TASK predicts that substitutional nitrogen (N_O) near the interface in an amorphous Al2O3-on-InGaZn4O7 stack, both layers amorphous (in the amorphous Al2O3, 0.3 Å away from interface 1) (remark: one site in one model; the glass itself may hold the carrier; includes a wider rearrangement of the stack; the same calculation in HSE06 missed its lab check) has a Fermi level above the amorphous InGaZn4O7 VBM at which charge states +4 and +2 have equal formation energy of 0.08 eV and a Fermi level above the amorphous InGaZn4O7 VBM at which charge states +2 and +1 have equal formation energy of 0.28 eV.